Simulation summary

DFT-r2SCAN predicts that a Zn atom (bonded to 4 O; 2.45 Å from the defect) at interstitial H (charge +1; as a hydroxyl; nearest metals Zn at 2.5 Å, In at 2.7 Å, Ga at 3.2 Å, Ga at 3.4 Å and Zn at 3.5 Å) in underdense amorphous InGaZnO₄ of density 5.24 g/cm³ (remark: such values missed their lab check; a learned potential made the glass) has a quadrupole coupling C_Q of ⁶⁷Zn of 20.5 MHz and a field-gradient asymmetry η of 0.71.